Simulation summary

| compound | case | theory | remark | ²H quadrupolar coupling constant (C_Q) [MHz] | EFG asymmetry parameter η |
|---|---|---|---|---|---|
| amorphous InGaZnO4 (a-InGaZnO4) | H atom (of a hydroxyl; nearest O at 0.976 and 1.93 Å; its O has Zn at 2.00 Å (which has 4 O), In at 2.17 Å (3 O)) at interstitial H (charge -1; as a hydroxyl; nearest metals In at 2.6 Å, Zn at 2.6 Å, Ga at 2.7 Å, Ga at 2.8 Å and In at 3.0 Å) | LAK on r²SCAN geometries | such values missed their lab check, which had only other elements; a learned potential made the glass; metals trap two of the electrons, and in HSE06 such forms are almost never as stable as charge +1; includes a lasting rearrangement of the glass | 0.259 | 0.08 |